Simulation summary

When an O atom (neighbours Ga at 1.82 Å (which has 4 O), Zn at 1.92 Å (4 O), Zn at 1.98 Å (3 O); 2.96 Å from the defect) at interstitial H (charge -1; as H on metal; nearest metals Zn at 1.6 Å, Zn at 1.7 Å, Ga at 2.7 Å, Zn at 3.1 Å and In at 3.1 Å) in reduced-density amorphous InGaZnO₄ (ρ = 5.24 g cm⁻³) is calculated with HSE06 ΔSCF on r2SCAN geometries (remark: not checked against measurements; a learned potential made the glass; usually not the lowest form at this charge; without the cell's charged background, about 0.2 eV higher per unit of positive charge), the O 1s chemical shift in binding energy, referenced to the average of all O sites in the defect-free film is -0.30 eV.
When the AlI₂* + CoCl₂* → AlClI₂* + CoCl* step on the (110) surface of CoAl with mixed Al/Co termination is calculated with RPBE//rev-vdW-DF2 (remark: a bond is so stretched that an adsorbate may be little more than its pieces; close to its periodic image, so may depend on the cell's size; only an estimate, as no saddle converged; further bonds break past the saddle; the top lies below the separated reactants or products), the E_a relative to separately adsorbed reactants is -0.05 eV.